Computed values

crystal & case & functional & remark & segregation energy referenced to the solute's lowest-energy site in bulk Ir (negative values favor segregation) [eV] \\
\hline
Al grain-boundary diffusion in the Σ = 11 (113)[1$\bar{1}$0] symmetric tilt GB of FCC Ir & - & r2SCAN & this method missed its lab check & -0.21 \\
S diffusion along the coincidence interface of Ir(111) with N-terminated TiN(111) & matched at 16:13 surface cells, rotated by 13.9°, TiN strained by 0.8% and 0.8% & PBEsol & the same calculation in r2SCAN missed its lab check; an idealized interface & -2.60 \\
Cu diffusion along the Ir(111)/O-terminated α-quartz SiO$_{2}$(0001) coincidence interface & 13:4 surface unit cells, twist angle 13.9°, in-plane strain in SiO$_{2}$ of -0.4% and -0.4% & PBEsol & the same calculation in r2SCAN missed its lab check; an idealized interface & -0.99 \\